With r2SCAN+rVV10, we obtain for a free-standing ZrO₂ slab (parent phase: polar orthorhombic Pca21, orientation: (111), cation layers: 8) (polar along c, each face carrying 4 × 2 F in place of 4 O per 46 Å²) (remark: not checked against measurements) an effective coordination number in cation layer 7 (counted from the polarization's positive face) of 6.2 and an effective coordination number in cation layer 8 (counted from the polarization's positive face) of 6.6.

Calculations on a free-standing (101) film of 10 cation layers cut from polar orthorhombic (Pca21) HfO2 (polar axis c, bare) with r2SCAN+rVV10 (remark: not checked against measurements; it may have no barrier to the lower form; only metastable) yield an effective coordination number in cation layer 7 (counted from the polarization's positive face) of 6.5, an effective coordination number in cation layer 8 (counted from the polarization's positive face) of 6.5, an effective coordination number in cation layer 9 (counted from the polarization's positive face) of 6.1 and an effective coordination number in cation layer 10 (counted from the polarization's positive face) of 4.9.

With r2SCAN+rVV10, we obtain for a freestanding (011)-oriented antipolar Pbca Hf₀.₅Zr₀.₅O₂ thin film with a thickness of 7 cation layers (hkl relative to a 10.0 Å × 5.2 Å × 5.1 Å cell, alternating Hf and Zr cation planes, unpassivated) (remark: not checked against measurements) an effective coordination number in cation layer 7 (counted from the face with the higher vacuum level) of 4.7.